DFT results

Compound; Space group; System; Method; Result
triclinic Cu5 F1 O4; P-1; -; HSE; "calculated smallest direct gap 1.48 eV; volumetric mass density 5.29 g/cm3"
monoclinic Hf5 Mn11 Nb2 Sc1; Pm; double counting: fixed, bands: r2scan, kelvin: 600; r²SCAN+DMFT at 600 K with a fixed double counting, paramagnetic; "band gap of the paramagnetic state from DMFT 0.0 eV; largest dynamically screened local magnetic moment along a single axis in the paramagnetic phase (DMFT) 1.12 Bohr magnetons; highest DMFT-calculated instantaneous local moment along the quantization axis 2.35 Bohr magnetons"
MgCoMnAlO6; R-3; -; r²SCAN; "volumetric mass density 4.86 g/cm3; signed distance to the hull of all other phases (positive above) 51 meV/atom; energy of cohesion 5.37 eV per atom"
orthorhombic Al2 N4 W1; Cmmm; -; r²SCAN; ΔHf -0.81 eV per atom